Simulation summary

1. Cr3Rh4Si (I4/mmm): DFT-r2SCAN N_3d(E_F) of Cr in states/(eV·Cr atom) 0.86, N_4d(E_F) of Rh in states/(eV·Rh atom) 0.53, N_3p(E_F) of Si in states/(eV·Si atom) 0.19
2. PdPtGe4 (Pnc2): DFT-r2SCAN 4d orbital population per Pd atom (occupied states) 9.2, Pd 4d-band center vs. E_F (occupied states) -4.04 eV, 5d orbital population per Pt atom (occupied states) 8.9, Pt 5d-band center vs. E_F (occupied states) -4.19 eV, 4s orbital population per Ge atom (occupied states) 1.5, Ge 4s-band center vs. E_F (occupied states) -8.41 eV
3. CdInIBr4 (C2/m): r²SCAN+rVV10 calculated direct band gap with SOC 2.27 eV
4. Ti3VIn2 (P-3m1): DFT-r2SCAN mean imaginary part of the interband dielectric function from 800 to 2500 nm 29
5. HfCoAl5 (P4/mmm): DFT-r2SCAN C11 256 GPa, C12 43.4 GPa, C13 63.6 GPa, C33 262 GPa, C44 77.0 GPa, C66 80.1 GPa
6. LuCu6O8Br (Fm-3m): DFT-HSE06 largest unsigned sphere-projected magnetic moment among copper sites 0.72 μB
7. SmAu2Si2 (I4/mmm): DFT-r2SCAN N_5d(E_F) of Sm in states/(eV·Sm atom) 0.39, N_5d(E_F) of Au in states/(eV·Au atom) 0.076, N_3p(E_F) of Si in states/(eV·Si atom) 0.22
8. C16H8Br2O4 (C2/c): r²SCAN+rVV10 4p orbital population per Br atom (occupied states) 5.0, VBM-referenced center of mass of the occupied Br 4p partial DOS -3.12 eV
9. RhSi3As2 (P1): DFT-r2SCAN C24 -32.3 GPa, C25 -19.3 GPa, C26 11.7 GPa, C34 9.9 GPa, C35 9.0 GPa, C36 -8.0 GPa
10. CsAc(SeO4)2 (P-3): DFT-r2SCAN principal component of the electric field gradient at the selenium site -5.98 ×10²¹ V/m², asymmetry parameter of the electric field gradient at Se 0.00
11. KPbBi (Imm2): r²SCAN+rVV10 calculated band gap 0.00 eV
12. MgPdPt14 (P4/mmm): DFT-r2SCAN mean imaginary part of the interband dielectric function from 800 to 2500 nm 63
13. Li2CeSnS4 (P2/m): DFT-r2SCAN ΔE_f -1.42 eV/atom
14. BaCr(PO4)2 (C2/m): r²SCAN+U shifted to the HSE06 gap calculated optical absorption onset relative to E_g 0.09 eV, energy at which direct absorption first reaches 10 per micrometre 1.98 eV, α at 589 nm (direct transitions only) 9.5 per μm, limiting efficiency of a 0.5-micrometre-thick solar cell based on the direct absorption spectrum 23.0 %
15. Rb2GeS3 (C2/m): r²SCAN+rVV10 electron m* (∥ b) 0.90 m_e, conduction-band effective mass at 22° from [101] 0.91 m_e, effective mass of electrons in the [10−1] direction 2.9 m_e
16. CuNb2O6 (C2/m): r²SCAN+U total magnetic moment per atom 0.00 μB/atom